First-principles data

LaRh2ZnSi (space group P4/nmm) was studied in r2SCAN, where its maximum ρλ over the transport axes equals 21.1 ×10⁻¹⁶ Ω m². Within r2SCAN, tetragonal PdNiLa₂C (space group P4/mmm, no. 123) is found to have a maximum ρλ over the transport axes of 26.2 ×10⁻¹⁶ Ω m². tetragonal Al₂PtPdCa (space group P4/nmm, no. 129) was studied in r2SCAN, where its maximum ρλ over the transport axes equals 21.8 ×10⁻¹⁶ Ω m². orthorhombic Zn₄IrNiLa₂ (space group Amm2, no. 38) was studied in r2SCAN, where its maximum ρλ over the transport axes equals 29.8 ×10⁻¹⁶ Ω m².